{"formula": "HfZrSiGeO8", "sg": "I-4", "xc": "GGA-PBE", "E_mix (ref. HfZrGe₂O₈ and HfZrSi₂O₈, both I4̄) [meV/atom]": 5.822}